DD-PBE0 on HSE06 geometries gives Fe on Ga's site next to Mg on Ga's site in wurtzite GaN [P63mc] (charge 0, spin 2, about Cs symmetry, nucleus: Ga with 4 N at 1.94 to 1.97 Å, 3.2 Å from the atom with the most spin, mean of 2 alike) (remark: the isotropic part lacks core polarization) an isotropic ⁶⁹Ga hyperfine coupling a of 11.2 MHz and an axial ⁶⁹Ga hyperfine coupling b (A∥ = a + 2b) of 1.24 MHz.
HSE06 hybrid DFT gives a Li atom occupying a Ga lattice site (LiGa) in monoclinic gallium sesquioxide (charge +1, spin 3/2, on the Ga site with 4 O at a mean 1.84 Å, about Cs symmetry, nucleus: Ga with 6 O at 1.93 to 2.06 Å, 2.03 Å from the atom with the most spin, mean of 2 alike) (remark: the ground state is unsure; the isotropic part lacks core polarization) an isotropic ⁶⁹Ga hyperfine coupling a of -21.2 MHz and an axial ⁶⁹Ga hyperfine coupling b (A∥ = a + 2b) of -0.24 MHz.
r2SCAN on HSE06 geometries predicts that the H–B complex (H(i)–B(Ga)) in cubic gallium monoarsenide (charge 0, spin 1/2, about C3v symmetry, nucleus: Ga with 4 As at 2.43 to 2.45 Å, 2.43 Å from the atom with the most spin, mean of 3 alike) (remark: the isotropic part lacks core polarization; in a test radical the isotropic part was over 25% off the all-electron value) has an isotropic ⁶⁹Ga hyperfine coupling a of -43.3 MHz and an axial ⁶⁹Ga hyperfine coupling b (A∥ = a + 2b) of 0.66 MHz.
HSE06 hybrid DFT predicts that the Te–Si complex (TeP–SiGa) in cubic gallium monophosphide (charge +1, spin 1/2, about C3v symmetry, nucleus: Ga with 4 P at 2.35 to 2.39 Å, 3.93 Å from the atom with the most spin, mean of 6 alike) (remark: this charge is never the stable one; the isotropic part lacks core polarization) has an isotropic ⁶⁹Ga hyperfine coupling a of 51.5 MHz and an axial ⁶⁹Ga hyperfine coupling b (A∥ = a + 2b) of 4.06 MHz.